## Cr$_2$IrN in No. 194
r2SCAN results
atomic volume: 11.2 Å³/atom

## MnRuBr$_6$ in No. 162
r²SCAN+U results
atomic volume: 30.9 Å³/atom

## Gd$_2$MgSiO$_6$ in No. 14
r2SCAN results
atomic volume: 10.5 Å³/atom

## potassium hexafluorovanadate(V) (KVF$_6$) in No. 225
r2SCAN results
atomic volume: 21.7 Å³/atom

## KMn$_2$SbO in No. 107
r²SCAN+rVV10 results
atomic volume: 21.5 Å³/atom

## MnTiO$_4$ in No. 31
r²SCAN+U results
atomic volume: 9.9 Å³/atom

## LuTi$_2$B$_2$O in No. 65
PBE results
atomic volume: 11.5 Å³/atom

## RbMgP in No. 129
LAK results
atomic volume: 26.4 Å³/atom